DFT results

crystal, symmetry, functional, computed band gap [eV]
FeTaTe3, P21/m, HSE06, 0.28
ordered Na0.5Li0.5GaSi2O6, C2, HSE06, 6.54
ordered Cd0.2Zn0.8O, Cmc21, HSE06+D3, 2.14
InTe7S16, R-3m, HSE06+D3, 0.00